Calculated properties

SrPd in Cmcm / PET-OMat-S (machine-learned potential) / mean atomic volume: 27.8 A^3/atom
ScCuSTe in #25, -2% uniaxial strain along [001] / DFT-PBEsol / mean atomic volume: 20.5 A^3/atom
lithium metathioborate in #160, at 8 GPa / AM05 / mean atomic volume: 13.6 A^3/atom
Y$_{3}$Si$_{6}$N$_{11}$ in #100 / DFT-PBEsol / mean atomic volume: 11.8 A^3/atom